Computed values

[r²SCAN] GeIr2O5 (P21/c): volume per atom = 10 Å3/atom
[r²SCAN] Sc3MnC4 (Immm): highest magnetic moment on any atom = 2.56 μB, saturation magnetisation μ_0M_s = 0.00 T, unsigned degree of spin polarisation at E_F = 0.00 %, min(E_non-FM) − E_FM = -43 meV per magnetic atom
[r²SCAN] CoVB8 (P21/c): crystallographic density D_x = 4.36 g/cm^3, energy relative to competing phases = 121 meV atom⁻¹, E_coh per atom = 6.07 eV atom⁻¹, electronic density of states at the Fermi level N(E_F) = 0.20 per eV per atom
[r²SCAN] SnMn5 (P-62m): net spin moment = 0.0 μB per atom